First-principles data

compound, space group, case, method, remark, result
the gas-phase abstraction Si(OCH3)4 + NH2 → Si(OCH2)(OCH3)3 + NH3, -, -, transition-state theory with Eckart tunneling on ωB97M-V//ωB97X-D3(BJ), -, log₁₀ of the second-order rate constant (cm³ molecule⁻¹ s⁻¹) in the infinite-pressure limit at 100 °C -16.2; log₁₀ of the second-order rate constant (cm³ molecule⁻¹ s⁻¹) in the infinite-pressure limit at 200 °C -15.7; log₁₀ of the second-order rate constant (cm³ molecule⁻¹ s⁻¹) in the infinite-pressure limit at 300 °C -15.2; log₁₀ of the second-order rate constant (cm³ molecule⁻¹ s⁻¹) in the infinite-pressure limit at 400 °C -14.8
bare (-111) surface of monoclinic HfO2, -, "ligand transfer O* + WOF4 → O-WOF3* + F*, which hands F to a top Hf atom (originally bonded to 6 O), periodic surface cell, 1.31 nm² in area", ωB97M-V//r2SCAN+rVV10, not checked against measurements, E_ads of the reactant prior to reaction (more negative = stronger binding) -3.42 eV; energy of the product relative to the separated reactants -3.03 eV
heavily doped AlSb (F-43m) with 3.12% substitution of Al by Sn ([Sn] = 5.4×10²⁰ cm⁻³), -, "ordered neutral dopants, undoped-host lattice (r2SCAN+rVV10), site sym. -43m", DFT (r2SCAN), not checked against measurements, avg. NN bond length at the Sn atom 2.855 angstrom; displacement of the Sn atom from its ideal lattice site 0.00 angstrom; mean radius R_1 of the replaced atom's first coordination shell in the dopant-free host 2.667 angstrom
gaseous Cu(acac)(PMe3), -, name: (acetylacetonato)(trimethylphosphine)copper, ωB97M-V//ωB97X-D3(BJ), not checked against measurements; the double hybrid and the other functionals disagree, IE_v 7.23 eV; adiabatic ionization energy 6.62 eV
beta-Ga2O3, C2/m, "Hg on Ga's site, charge 0, spin 1/2, on the Ga site with 6 O at a mean 2.00 Å, about C1 symmetry, nucleus: Ga with 6 O at 1.92 to 2.10 Å, 3.19 Å from the atom with the most spin", PBEsol on HSE06 geometries, the isotropic part lacks core polarization, isotropic hyperfine parameter a(⁶⁹Ga) -26.8 MHz; anisotropic part (A∥ − a_iso)/2 of the ⁶⁹Ga hyperfine interaction -0.30 MHz
bixbyite In2O3, -, "Mo–C defect pair (Mo_In–C_O), energetically preferred configuration in each charge state", hybrid DFT (HSE06), its two charges lie on unlike sites or axes; not checked against measurements, trap level E_t − E_v (3+/+) 1.87 eV
wurtzite AlN, "P63mc, No. 186", "Zn–Mg defect pair (Zn_Al–Mg_Al), charge 0, spin 1, about Cs symmetry, nucleus: Al with 4 N at 1.88 to 1.89 Å, 1.88 Å from the atom with the most spin, mean of 2 alike", r2SCAN on HSE06 geometries, the isotropic part lacks core polarization, isotropic ²⁷Al HFCC -12.2 MHz; ²⁷Al dipolar hyperfine coupling b (A_∥ = a_iso + 2b) 0.55 MHz
bare Co(0001), -, "N atom (bonded to 3 C; one of 2 alike) of intact adsorbed 1,3-dimethylimidazol-2-ylidene, coverage 1.19 per nm²", r2SCAN on r2SCAN+rVV10 geometries, the hole is probably overscreened in this small cell, "final-state partial charge on N from Bader analysis, including the charge of the core hole -1.22 e; Bader electrons gained by the adsorbate upon core-hole creation (overestimates the charge transfer) 0.70"
reaction Si2H6* → 2 SiH3* on Ni/Si-terminated NiSi(111) precovered with 1.9 (Cp) per nm², -, slab area 1.54 × 10⁻¹⁴ cm² per cell, rev-vdW-DF2, "this method missed its lab check on clean surfaces' barriers; only an estimate, as no saddle converged; it binds differently on the clean surface; the clean surface's cell may differ in width", "coverage-induced shift of the transition-state energy from its clean-surface value, both relative to the gas phase -0.02 eV"
La-doped tetragonal (P42/nmc) Hf0.25Zr0.75O2 with La on 6.25% of cation sites and compensating vacancies on 1.56% of O sites, -, "unstressed, disorder represented by a single Zr23Hf7La2O63 quasirandom cell", DFT (PBEsol), not checked against measurements, ⟨ε_∞⟩ 5.42
reaction Ru(PhEt)(chd)* → Ru(cyclo[CH2CHCHCHCHCH])(PhEt)* + H* on Ru(10-15) precovered with 5.9 O per nm², -, "1.69 nm² cell, PhEt: ethylbenzene, chd: 1,3-cyclohexadiene", rev-vdW-DF2, "this method missed its lab check on clean surfaces' barriers; a bond is so stretched that an adsorbate may be little more than its pieces; the layer rearranges into a higher form than its reference, and a lower one may exist; the search may have missed a lower arrangement of the layer", E_a from the adsorbed reactant 0.13 eV
reaction CH2C* + O* → CHC* + OH* on the Ir(100) surface, -, -, rev-vdW-DF2, "this method missed its lab check; a stray imaginary mode, so a lower structure may lie near", transition-state energy relative to the separately adsorbed reactants 0.99 eV